Simulation summary

r²SCAN run on tetragonal MgY2S3 (I4/mmm) finished: ΔHf = -2.0 eV/atom
r²SCAN run on orthorhombic Al4FeCa (Pmma) finished: ΔHf = -0.3 eV/atom